Computed values

1. InN (indium mononitride), -0.5% uniaxial strain along [0001]: HSEsol computed min. direct gap 0.708 eV [expt.: unstrained InN (P63mc): band gap = 0.7 eV (300 K, direct)]
2. GaSbSe2Te, 2D sheet, +3% biaxial strain in its plane: GGA-PBE computed min. direct gap 0.697 eV
3. cubic lead(II) zirconate (No. 221), started as Pm-3m: HSE06@PBE computed min. direct gap 3.499 eV
4. InHF2 (P4/mmm): DFT-LDA computed min. direct gap 1.695 eV